cubic indium phosphide (InP) [F4̄3m], Cu interstitial at the In-core 90° Shockley partial dislocation, Burgers vector 1/6⟨112⟩, line along ⟨110⟩, glide plane (111), core structure: glide set, with the double-period reconstruction, one defect per 16.7 Å of line
functional: DFT (r2SCAN)
nearest-neighbour distance of Cu in the bulk, charge state +1: 2.38 angstrom
Löwdin charge of Cu in the bulk, charge state +1: 0.81 e